First-principles data

tetragonal (P42/nmc) ZrO2 with Ca on 6.25% of the cation sites and Mo on 6.25% of the cation sites, stress-free, one quasi-random Zr28Ca2Mo2O64 cell; GGA-PBEsol (remark: the same calculation in r2SCAN+rVV10 missed its lab check; the tetragonal cell is distorted, and is tetragonal only on average); average clamped static dielectric constant: 39.9; smallest principal static relative permittivity, strain-clamped: 25.1; ε2^S (static, ε1^S ≤ ε2^S ≤ ε3^S, principal values): 44.8; largest principal static relative permittivity ε^S: 49.9
Ca-doped Sr4Ti3O10 (Ruddlesden-Popper phase, 2 Sr replaced per 2 formula units), lowest arrangement found, stress-free, space group Pc, the ideal Ruddlesden-Popper cell's axes a ≤ b, single domain at 0 K and fixed strain; r2SCAN+rVV10 with PBEsol's Born charges and ε∞ (remark: this method missed its lab check; the Ruddlesden-Popper cell can't hold tilts that may lower it; the cell is polar, so this may be a frozen ferroelectric's response); average static dielectric constant: 110; static relative permittivity along the a axis: 146; static dielectric tensor component εbb: 146; static dielectric tensor component εcc: 38.3
polar orthorhombic (Pca21) HfO2 with Ba on 6.25% of the cation sites and compensating vacancies on 3.12% of the O sites, (001) film at -2% biaxial strain, one quasi-random Hf30Ba2O62 cell; DFT-LDA (remark: not checked against measurements); average clamped static dielectric constant: 20.4; static dielectric constant normal to the film at fixed strain: 22.5; mean electronic dielectric constant: 5.15; static dielectric constant along the long a axis at fixed strain: 18.4; clamped static relative permittivity along b: 20.3; polar-axis (c) static dielectric constant, strain-clamped: 22.5
Ca-doped polar orthorhombic (Pca2_1) HfO2 with Ca on 3.12% of cation sites, compensating vacancies on 1.56% and uncompensated vacancies on 1.56% of the O sites, stress-free, one quasi-random Hf31CaO62 cell; r2SCAN+rVV10 (remark: not checked against measurements); average clamped static dielectric constant: 21.0; mean electronic dielectric constant: 4.83; static dielectric constant along the long a axis at fixed strain: 18.7; clamped static relative permittivity along b: 22.3; polar-axis (c) static dielectric constant, strain-clamped: 22.0
Hf0.75Zr0.25O2 in the tetragonal P42/nmc structure with Ca replacing 3.12% of the cations, charge-balanced by vacancies on 1.56% of the O sites, stress-free, one quasi-random Hf23Zr8CaO63 cell; GGA-PBEsol (remark: the same calculation in r2SCAN+rVV10 missed its lab check; linear only in small fields; functionals disagree widely); average clamped static dielectric constant: 64.5; smallest principal static relative permittivity, strain-clamped: 20.6; ε2^S (static, ε1^S ≤ ε2^S ≤ ε3^S, principal values): 80.2; largest principal static relative permittivity ε^S: 92.7
polar orthorhombic (Pca21) HfO2 with La on 6.25% of the cation sites and H on 3.12% of the anion sites, stress-free, one quasi-random Hf30La2O62H2 cell; r2SCAN+rVV10; average clamped static dielectric constant: 21.3; static dielectric constant along the long a axis at fixed strain: 19.0; clamped static relative permittivity along b: 22.6; polar-axis (c) static dielectric constant, strain-clamped: 22.3
cell of 16 SrO formula units in the NaCl structure with 4 Ba substituting for Sr, one quasi-random cell, stress-free, space group P1, pseudocubic axes a ≤ b ≤ c, single domain at 0 K and fixed strain; r2SCAN+rVV10 with PBEsol's Born charges and ε∞ (remark: this method missed its lab check); average static dielectric constant: 24.5; static relative permittivity along the a axis: 25.5; static dielectric tensor component εbb: 24.2; static dielectric tensor component εcc: 23.9
perovskite BaZrO3 with 1 Mg and 1 W both substituting for Zr per 8 formula units, lowest arrangement found, stress-free, space group C2/m, pseudocubic axes a ≤ b ≤ c, single domain at 0 K and fixed strain; DFT-LDA (remark: the same calculation in r2SCAN+rVV10 missed its lab check); average static dielectric constant: 64.6; static relative permittivity along the a axis: 74.3; static dielectric tensor component εbb: 74.3; static dielectric tensor component εcc: 45.2
polar orthorhombic HfO2 (space group Pca2_1) with 12.5% of the cations replaced by La and 6.25% by Mo, stress-free, one quasi-random Hf26La4Mo2O64 cell; DFT-LDA; average clamped static dielectric constant: 25.7; static dielectric constant along the long a axis at fixed strain: 21.1; clamped static relative permittivity along b: 29.1; polar-axis (c) static dielectric constant, strain-clamped: 26.8
cell of 16 SrO formula units in the NaCl structure with 1 Be substituting for Sr, stress-free, space group R3m, pseudocubic axes a ≤ b ≤ c, single domain at 0 K and fixed strain; GGA-PBEsol (remark: the same calculation in r2SCAN+rVV10 missed its lab check); average static dielectric constant: 17.6; static relative permittivity along the a axis: 17.6; static dielectric tensor component εbb: 17.6; static dielectric tensor component εcc: 17.6
polar orthorhombic Hf0.5Zr0.5O2 (space group Pca2_1) with 6.25% of the cations replaced by Sr and 12.5% by Ta, stress-free, one quasi-random Hf13Zr13Ta4Sr2O64 cell; HSE; average clamped static dielectric constant: 26.8; static dielectric constant along the long a axis at fixed strain: 21.0; clamped static relative permittivity along b: 30.5; polar-axis (c) static dielectric constant, strain-clamped: 28.8
perovskite SrZrO3 with 1 In for Zr and 1 Nb for Zr in 8 formula units, lowest arrangement found, stress-free, space group P-1, pseudocubic axes a ≤ b ≤ c, single domain at 0 K and fixed strain; GGA-PBEsol (remark: the same calculation in r2SCAN+rVV10 missed its lab check); average static dielectric constant: 43.1; static relative permittivity along the a axis: 48.9; static dielectric tensor component εbb: 46.8; static dielectric tensor component εcc: 33.7